amorphous SnTe7Se2; r²SCAN with HSE06's shift (remark: a learned potential made the glass; this method failed a lab check: Tauc gap, between like materials); theoretical Tauc optical gap 0.502 eV
amorphous Ti22.7Nb6.3Bi4O67.1; r²SCAN+rVV10 (remark: a learned potential made the glass); ion-clamped dielectric constant 5.46; static permittivity εs 31.7